DFT results

r²SCAN predicts that KNaTiO3 (space group #15) has a net magnetic moment of 0.00 μB per atom.